Simulation summary

With PBEsol+D3(BJ), we obtain for a (010)-oriented surface of orthorhombic K2CsBr3 (Immm) (t_film = 13.7 Å) (remark: doubtful: it includes the strain energy of another functional's geometry) a surface formation energy of 0.19 J m⁻².

Calculations on a (010)-oriented surface of orthorhombic Al4RuMo (Cmmm) (t_film = 4.2 Å) with r²SCAN (remark: doubtful: it includes the strain energy of another functional's geometry) yield a surface formation energy of 1.30 J m⁻².

With r²SCAN+rVV10, we obtain for S-site P (PS) (site 5 of 5) in trigonal Zn7MgS5Se3 (P3m1) (1/15 substitution) (remark: doubtful) a net spin magnetization integrated over the cell of 0.238 μB and a highest spin magnetic moment among all atomic sites of 0.060 μB.

Calculations on Nb-site Ti (TiNb) (next to 2 Al, 6 Mo and 6 Nb) in monoclinic AlMo5Nb6 (C2/m) (1/12 substitution) with r²SCAN yield a mean density of states in a window of roughly ±0.4 eV centred on EF of 0.652 states/eV per atom.

With AM05, we obtain for orthorhombic Li2KAs (Pmmn) a G_Hill of 12.90 GPa, an isotropic Young's modulus in the Voigt–Reuss–Hill (VRH) scheme of 31.88 GPa, a ν (Hill average) of 0.235, an aggregate compressional wave velocity VP of 4.052 km/s, a polycrystalline shear wave velocity of 2.384 km/s and an elastic Debye temperature θD of 275.1 K.

With HISS+SOC, we obtain for hexagonal Ni2SrBaO6 (P-6m2) (remark: doubtful) a me* of 1.31 m0.

With r²SCAN, we obtain for In-site Ru (RuIn) (site 1 of 7) in rhombohedral In7P4As3 (R3m) (1/21 substitution) (remark: doubtful) a net spin magnetization integrated over the cell of 0.416 μB and a highest spin magnetic moment among all atomic sites of 0.222 μB.

Calculations on Ge substituting for P in Ga3AlP2Sb2 (C2) (1 in 8) with r²SCAN yield a substitution energy of 1.47 eV.

With r²SCAN, we obtain for neutral Zn on the Zr site (ZnZr) in tetragonal Zn3Zr2 (P4/mbm) (supercell size: 30 atoms) a mean density of states in a window of roughly ±0.4 eV centred on EF of 0.537 states/eV per atom.

With GGA-PBEsol, we obtain for a (001) film of CuNiTe (~12 Å thick, indexed on the ordered crystal's axes, outermost Cu replaced by Ag) a vacuum work function of 4.24 eV.

With HSE, we obtain for Bi-site Ge (GeBi) in orthorhombic BiNa2Cs (Pmmn) (12.5% Ge doping) a calculated energy of the lowest unoccupied state relative to the highest occupied state of 0.000 eV.

With LC-ωPBE, we obtain for monoclinic Mg2Ge2SbAs3 (C2) (remark: doubtful: it includes the strain energy of another functional's geometry) an excess enthalpy over a mechanical mixture of I-42d MgGeAs2 and I-42d MgGeSb2 of 15.03 meV/atom.

Calculations on monoclinic GaCoZr2 (P21/m) with HSE yield a calculated bandgap of 0.00 eV.

Calculations on monoclinic NiCo3Se2S6 (C2/m) with PBEsol+DMFT yield a long-time d-shell moment in the paramagnet (maximum over sites) of 0.122 μB, a maximum equal-time d-shell moment of 1.362 μB and a quasiparticle mass enhancement 1/Z of 1.138.

With WC, we obtain for Si-site Ge (GeSi) in AlB2-type yttrium disilicide (1/16 substitution) a mean density of states in a window of roughly ±0.4 eV centred on EF of 0.520 states/eV per atom.

With GGA-PBEsol, we obtain for Mg3Ni4P4 (C2/m) a mean density of states in a window of roughly ±0.4 eV centred on EF of 0.418 states/eV per atom.